Calculated properties

When a free-standing 0.78 nm thick (10-10) film of Al<sub>3</sub>Cu<sub>2</sub> (P-3m1) (7-atomic-layer slab with two Al-terminated surfaces) is calculated with r2SCAN (remark: not checked against measurements), the E − E<sub>bulk</sub> per atom (0 K, μ of excess atoms set to that of metallic Al) is 0.335 eV atom⁻¹ and the E<sub>excess</sub>/A<sub>nominal</sub> at 0 K (surplus atoms vs. metallic Al) is 1.45 J/m^2.

We ran r2SCAN on a free-standing 0.64 nm thick (110) film of AlOs (Pm-3m) (thickness of 3 atomic planes) (remark: not checked against measurements) and found that its energy per atom relative to the bulk crystal at 0 K is 0.694 eV atom⁻¹ and its excess energy per unit nominal surface area at 0 K is 2.62 J/m^2.

When a free-standing 0.82 nm diameter [10-10] nanowire of Ta2N (P-3m1) (21 atoms per repeat, as Ta14N7) is calculated with RPBE on rescaled r²SCAN geometries (remark: not checked against measurements), the energy per atom relative to the bulk crystal at 0 K is 1.100 eV atom⁻¹ and the excess energy per unit nominal surface area at 0 K is 2.65 J/m^2.

We ran r2SCAN on a free-standing 0.98 nm diameter [001] nanowire of Ta2Si (I4/mcm) (24 atoms per repeat, as Ta16Si8) (remark: not checked against measurements; partly reconstructed from the ideal cut; magnetic here, unlike the bulk, perhaps spuriously) and found that its energy per atom relative to the bulk crystal at 0 K is 1.238 eV atom⁻¹ and its excess energy per unit nominal surface area at 0 K is 3.04 J/m^2.